Computed values

an additional N atom in a-Ta36Si14N50 (averaged over cells) was studied in r2SCAN on a learned potential's geometries (remark: exchange with the host's own atoms wasn't searched, and may be easier; a learned potential made the glass), where its mean hop length along the easiest endless path equals 1.3 Å.

Within r2SCAN on a learned potential's geometries, an additional F atom in a-Ta2N (averaged over cells) (remark: a learned potential made the glass) is found to have a mean hop length along the easiest endless path of 1.6 Å.